Computed values

Crystal; Functional; Remark; Vertical height of Ni above the outermost atomic layer of the monolayer, charge state +1 [angstrom]; net atomic charge of Ni from Bader analysis, charge state +1 [e]; Total magnetic moment (spin only) in charge state 0 [Bohr magnetons]; d(Ni–Se) to the nearest neighbour at q = 0 [angstrom]; Vertical height of Ni above the outermost atomic layer of the monolayer, charge state 0 [angstrom]; net atomic charge of Ni from Bader analysis, charge state 0 [e]
Ni adatom defect on a suspended 1T-SnSe₂ monolayer; HSE06; such sites, shapes and spins missed their lab check; 0.16; 0.38; 2; 2.37; 0.14; 0.45